Calculated properties

- cadmium indium selenide [I-42m, tetragonal]: DFT-PBE enthalpy of formation -0.59 eV per atom
- AsClK2Na2 [Pmn21, orthorhombic]: DFT-r2SCAN (remark: doubtful: it includes the strain energy of another functional's geometry) enthalpy of formation -1.00 eV per atom
- BaWO4 [I41/amd]: DFT-r2SCAN enthalpy of formation -2.84 eV per atom [experiment: BaWO4 (tetragonal, I41/a): formation enthalpy -1634 kJ/mol, or -2.823 eV/atom]
- PtSe8Sn3 [C2/m, monoclinic]: vdW-DF-cx (remark: doubtful: it includes the strain energy of another functional's geometry) enthalpy of formation -0.39 eV per atom
- rutile TiO2 [P42/mnm]: DFT (LDA) enthalpy of formation -3.43 eV per atom [experiment: formation enthalpy -226 kcal/mol (rutile, 298 K)]
- ordered Sr0.5Ca0.5Te [P4/mmm, tetragonal]: LAK (remark: doubtful: it includes the strain energy of another functional's geometry) enthalpy of formation -1.79 eV per atom
- CdHg4Se6Zn [Cm, monoclinic]: DFT-r2SCAN (remark: doubtful: it includes the strain energy of another functional's geometry) enthalpy of formation -0.43 eV per atom
- ordered ZrSe1.5Te0.5 [Cm, monoclinic]: DFT-PBE (remark: doubtful: it includes the strain energy of another functional's geometry) enthalpy of formation -1.22 eV per atom
- InN3ScY [Pmmm, orthorhombic]: DFT (LDA) (remark: doubtful: it includes the strain energy of another functional's geometry) enthalpy of formation -1.41 eV per atom
- ordered Na0.5Li0.5NO3 [R-3, rhombohedral]: DFT-PBE enthalpy of formation -0.97 eV per atom
- ScSbSe2Te [R3m], sheet, 1 layer: DFT (LDA) (remark: doubtful: it includes the strain energy of another functional's geometry) enthalpy of formation -0.78 eV per atom
- AgN2NaO4 [Cm, monoclinic]: DFT-PBEsol enthalpy of formation -0.67 eV per atom